Q: What does r2SCAN meta-GGA give for BiCmO2Cl2 (space group P4mm, #99)?
A: The net moment is 0.00 μB per formula unit.

Q: What does HSE06 hybrid DFT give for In1 Na2 Te4 U1 (space group P2/m, #10)?
A: The calculated band gap is 0.00 eV.

Task: estimate the r2SCAN meta-GGA result for Ac3 Bi1 Cs4 S8 (space group R-3m, #166).
Answer: r2SCAN gap without the coupling 2.92 eV

Task: estimate the r2SCAN+rVV10 result for Pb5GeSe6 (space group C2/m).
Answer: electrons per atom (filled shells, Pb 6s) 1.9, band centre from the valence band top (filled shells, Pb 6s) -7.69 eV, electrons per atom (filled shells, Pb 6p) 1.6, electrons per atom (filled shells, Ge 4s) 1.9, band centre from the valence band top (filled shells, Ge 4s) -7.10 eV and electrons per atom (filled shells, Ge 4p) 1.8

Q: What does r2SCAN meta-GGA give for Rh1 Sc8 Sn2 (space group Immm, #71)?
A: The mean Bader charge (Sc) is 1.12 e, the mean Bader charge (Rh) is -3.64 e and the mean Bader charge (Sn) is -2.66 e.

Task: estimate the r2SCAN meta-GGA result for In2 La1 Mg2 Sr2 (space group R-3m, #166).
Answer: site moments (Sr) 0.03 μB

Q: What does r2SCAN meta-GGA give for In1 Mg2 Sc1 (space group Cmcm, #63)?
A: The interband ε2 (0.5 eV) is 35, the interband ε2 (0.75 eV) is 31, the interband ε2 (1 eV) is 28, the interband ε2 (1.25 eV) is 28, the interband ε2 (1.5 eV) is 32 and the interband ε2 (2 eV) is 22.

Task: estimate the r2SCAN+rVV10 result for La4 Sb1 Se2 Sn1 (space group P2/m, #10).
Answer: electrons per atom (filled shells, La 5d) 2.0, band centre from the Fermi level (filled shells, La 5d) -2.63 eV, electrons per atom (filled shells, La 4f) 0.2, band centre from the Fermi level (filled shells, La 4f) -1.92 eV, electrons per atom (filled shells, Sn 5s) 1.3 and band centre from the Fermi level (filled shells, Sn 5s) -6.79 eV

Q: What does r2SCAN meta-GGA give for Ir7 Ni1 Rh4 (space group P-1, #2)?
A: The magnetisation is 0.16 T and the spin polarisation at Fermi level is -9 %.

Q: What does r2SCAN meta-GGA give for F8 Hf1 Zn2 (space group C2/m, #12)?
A: The hole mass (at 6° from the normal to the ab plane) is 1.8 m_e and the hole mass (at 6° from a) is 4.8 m_e.

Q: What does GW (G0W0@r2SCAN) give for Hg1 Te2 Zn1 (space group P-4m2, #115)?
A: The calculated least direct gap is 1.04 eV, the quasiparticle weight at valence top is 0.75, the quasiparticle weight at conduction bottom is 0.77, the calculated band gap with spin-orbit coupling is 0.79 eV and the calculated least direct gap with spin-orbit coupling is 0.79 eV.

Q: What does r2SCAN+U+rVV10 give for Ag2 Br6 Ca1 Mn1 (space group R-3, #148)?
A: The nearest neighbours (Mn–Br) is 2.70 Å, the nearest neighbours (Ag–Br) is 2.78 Å and the nearest neighbours (Ca–Br) is 2.88 Å.

Q: What does r2SCAN shifted to the HSE06 gap give for Na2 O6 Si2 Zn1 (space group C2/c, #15)?
A: The onset of direct absorption at 1 per μm is 5.84 eV, the calculated onset above band gap is 0.31 eV, the onset of direct absorption at 10 per μm is 7.07 eV, the direct absorption at 589 nm is 0.00 per μm and the efficiency of an ideal solar cell 0.5 μm thick by direct absorption is 0.0 %.

Task: estimate the r2SCAN+U result for Co1 O9 Sr3 Ta2 (space group P-3m1, #164).
Answer: Curie Weiss temperature -3.3 K

Q: What does r2SCAN+SOC give for C6H12PN3 (space group R3m, #160)?
A: The valence spin splitting is 0.00 meV and the conduction spin splitting is 0.00 meV.

Task: estimate the r2SCAN+U+rVV10 result for C4H14Br2N2NiO6 (space group P21/c, #14).
Answer: energy above hull 84 meV/atom and density 2.41 g/cm³

Q: What does r2SCAN meta-GGA give for Y2HfPt3Si4 (space group P-4m2)?
A: The volume is 18.1 Å³ per atom.

Task: estimate the r2SCAN+rVV10 result for Sn3SbAs2 (space group Fmm2).
Answer: resistivity times mean free path along worst axis 57.6 ×10⁻¹⁶ Ω m²

Q: What does r2SCAN+U give for F11 Mn1 Sn2 (space group C2, #5)?
A: The Curie temperature is 11 K, the mean field temperature is 19 K, the Curie Weiss temperature is 19 K, the magnon bandwidth is 5.0 meV, the spin wave stiffness is 8.1 meV Å² and the exchange stiffness is 0.07 pJ/m.

Q: What does r2SCAN meta-GGA give for C2 Ge1 In1 Mn4 (space group P-6m2, #187)?
A: The interband ε2 (3 eV) is 19 and the interband ε2 (5 eV) is 11.

Task: estimate the r2SCAN+U result for Ba1 Co2 F8 Ni1 (space group P-1, #2).
Answer: volume 14.1 Å³ per atom

Q: What does r2SCAN meta-GGA give for Ir2 Mg2 Sc1 (space group Cmmm, #65)?
A: The energy of formation is -0.59 eV per atom.

Task: estimate the r2SCAN+rVV10 result for Cs3 Sb3 Sn1 (space group Cm, #8).
Answer: states at the Fermi level per eV per atom of its element (Sn 5s) 0.003, states at the Fermi level per eV per atom of its element (Sn 5p) 0.010, states at the Fermi level per eV per atom of its element (Sb 5s) 0.005 and states at the Fermi level per eV per atom of its element (Sb 5p) 0.034

Q: What does r2SCAN meta-GGA give for In1 N2 S1 Ti4 (space group P-6m2, #187)?
A: The width of hyperbolic range is 0.00 eV and the mean interband ε2 from 800 to 2500 nm is 32.

Task: estimate the r2SCAN meta-GGA result for La3Pd8Au (space group R3m).
Answer: states at the Fermi level 0.30 per eV per atom

Q: What does r2SCAN meta-GGA give for K4 N6 O12 Ru1 (space group R-3, #148)?
A: The energy above hull is 97 meV/atom, the cohesive energy is 4.06 eV/atom and the density is 2.51 g/cm³.

Task: estimate the r2SCAN shifted to the HSE06 gap result for Nb2 O8 Pm1 Y1 (space group I-4, #82).
Answer: refractive index at long wavelengths 2.07, electronic permittivity 4.31, refractive index at 589 nm 2.12, birefringence at long wavelengths 0.076, birefringence at 589 nm 0.083 and Abbe number 38

Q: What does r2SCAN shifted to the HSE06 gap give for CaLa2NbO6 (space group R-3)?
A: The refractive index at 589 nm (across c) is 2.80 and the refractive index at 589 nm (along c) is 3.12.

Q: What does r2SCAN+U give for Mn1 Np1 O5 Sr1 (space group P-1, #2)?
A: The nearest neighbours (Mn–O) is 1.99 Å, the nearest neighbours (Np–O) is 2.00 Å and the nearest neighbours (Sr–O) is 2.51 Å.

Q: What does r2SCAN meta-GGA give for MnRhPt14 (space group Amm2)?
A: The states at Fermi level with spin-orbit coupling is 1.42 per eV per atom and the cohesive energy with spin-orbit coupling is 5.13 eV/atom.

Q: What does r2SCAN meta-GGA give for As2 Ba1 Pd5 (space group Immm, #71)?
A: The resistivity times mean free path along worst axis is 23.5 ×10⁻¹⁶ Ω m².

Q: What does r2SCAN meta-GGA give for As1 Ni6 Te2 (space group I4mm, #107)?
A: The width of hyperbolic range is 0.00 eV and the mean interband ε2 from 800 to 2500 nm is 42.